{"compound": "Ta2Al", "space_group": "No. 140", "method": "WC", "density of states within about 0.2 eV of the Fermi level [states/eV per atom]": 0.575}
{"compound": "Zn2MnNbO6", "space_group": "P1", "method": "DFT-PBEsol", "transverse speed of sound in a polycrystal [km/s]": 3.426, "elastic Debye temperature [K]": 519.9}
{"compound": "CrB-type tungsten monoboride(100) surface", "system": "4.7 Å film", "method": "DFT-r2SCAN", "density of states within about 0.2 eV of the Fermi level [states/eV per atom]": 0.619}
{"compound": "ZnHfN2(11-20) surface", "space_group": "No. 166", "system": "6.6 Å film", "method": "DFT-HSE06", "electron affinity [eV]": 2.2}